DFT results

Task: estimate the SevenNet-l3i5 (machine-learned potential) result for ScTiCu4In2 (space group P4/mmm) (P4/mmm order with 67% unlike pairs).
Answer: atomic volume 16.5 A^3/atom